{"formula": "magnesium manganese fluoride (MgMnF6)", "sg": "R-3, #148", "xc": "r2SCAN+U", "shear modulus μ [GPa]": 38, "Young's modulus (Y) [GPa]": 82}
{"formula": "cobalt tantalum sulfide (Co2Ta9S6)", "sg": "P-62m, #189", "xc": "GGA-PBEsol", "E_form [eV/atom]": -0.83}
{"formula": "LiVSi2O6", "sg": "P21/c, #14", "xc": "r2SCAN+U", "density ρ [g cm⁻³]": 3.38, "energy relative to competing phases [meV per atom]": -15}
{"formula": "zinc beryllium oxide (Zn3BeO4)", "sg": "I-42m, #121", "xc": "an optimally tuned hybrid (PBE-based, with a spin-orbit correction)", "calculated direct–fundamental bandgap difference (optimally tuned hybrid functional) [eV]": 0.00}
{"formula": "hafnium tantalum niobium carbide (HfTa7Nb8C16)", "sg": "P-1, #2", "xc": "r²SCAN", "incompressibility [GPa]": 319}
{"formula": "Tb-Ni-In compound Tb2Ni2In", "sg": "Cmmm, #65", "xc": "r²SCAN", "E_form [eV/atom]": -0.56}
{"formula": "scandium molybdenum oxide (Sc2MoO6)", "sg": "P42/mnm, #136", "xc": "r2SCAN+U", "energy to create one oxygen vacancy on a crystal facet [eV]": 1.04}
{"formula": "Ca2Ga2Se2S3", "sg": "P1, #1", "case": "(101) surface plane", "xc": "r²SCAN", "E_surf [J/m²]": 0.32}
{"formula": "Fe-Co compound FeCo6", "sg": "I4/mmm, #139", "case": "(107) surface plane", "xc": "r²SCAN", "work function φ [eV]": 4.88}
{"formula": "Sr2ZnAl", "sg": "R3m", "xc": "rev-vdW-DF2", "E_form [eV/atom]": -0.20}
{"formula": "hafnium cobalt arsenide (Hf2CoAs)", "sg": "P21/m, #11", "case": "(10-1) surface plane", "xc": "r²SCAN", "E_surf [J/m²]": 1.67}
{"formula": "Sc3SeS3", "sg": "I4132, #214", "xc": "r2SCAN+rVV10", "E_form [eV/atom]": -2.13}